Simulation summary

Task: estimate the HSE06 on r2SCAN geometries result for an H that isn't a hydroxyl's at an O vacancy holding one H (charge 0; with one electron trapped on metals) in a-In-Ga-O (cation ratio In:Ga = 2:1) (remark: not checked against measurements; a learned potential made the glass; such forms are almost never the stable ones; most sites may ionize in a larger cell; some sites aren't minima in HSE06; some sites have a separate and much higher structure than the next lower charge's).
Answer: isotropic ¹H hyperfine coupling (mean over 6 sites) 46 MHz, isotropic ¹H hyperfine coupling (lowest of 6 sites) 19 MHz, isotropic ¹H hyperfine coupling (highest of 6 sites) 101 MHz and scatter (1σ) of the isotropic ¹H hyperfine coupling (over 6 sites) 34 MHz